Calculated properties

According to PET-OMAD-S+D3(BJ) (machine-learned potential), trigonal Ga2AlAs3 in P3m1, no. 156 (-1.5% (0001) biaxial strain) has a total energy per atom referenced to zero strain of 4.933 meV/atom and an average in-plane stress (tensile positive) of -2.434 GPa.
According to DFT-r2SCAN, tetragonal PZT 50/50 in P4mm, no. 99 (+2.4% equibiaxial strain in (001), other strain components zero) has an average distance from each atom to its closest neighbor of 2.087 Å, a shortest O–neighbor distance in the first coordination shell of 1.769 Å and a distance from O to its farthest first-shell neighbor of 2.239 Å.
According to DFT-PBE, fcc barium metal has a density of states N(E) averaged over approximately EF ± 0.4 eV of 1.719 states/eV per atom, an isotropically averaged Drude plasma energy of 2.876 eV and a directionally averaged resistivity–mean free path product of 20.46 10⁻¹⁶ Ω m².
At the DFT (LDA) level, MgO in Fm-3m (+2.4% biaxial strain in the (111) plane) shows a total energy per atom referenced to zero strain of 12.10 meV/atom and an average in-plane stress (tensile positive) of 9.200 GPa.
According to DFT-PBE, Au3Pd3Sn2 in Pm has a mean atomic volume of 18.0 Å3/atom.
According to DFT-HSE06, orthorhombic Nb3VO8 in Cmmm, no. 65 (+2.4% [001] uniaxial strain) has a net spin moment of 0.33 μB/atom.
According to DFT-PBEsol, orthorhombic FeNiB2 in Amm2, no. 38 (-1.5% (001) biaxial strain) has a cell length a of 2.946 Å, a lattice parameter b of 2.812 Å, a cell parameter along the c axis of 7.360 Å, a D_calc of 7.417 g/cm^3, an average distance from each atom to its closest neighbor of 1.954 Å and a shortest Fe–neighbor distance in the first coordination shell of 2.099 Å.
At the GLLB-SC level, rhombohedral gallium trifluoride (in the AlF3 lattice) shows a calculated band gap Eg of 9.20 eV. Measurements on unstrained GaF3 (R-3c) find a band gap of 9.8 eV.